DFT results

VZr3Ti2N6 (P-3m1) was studied in PBEsol, where its formation energy equals -1.74 eV/atom.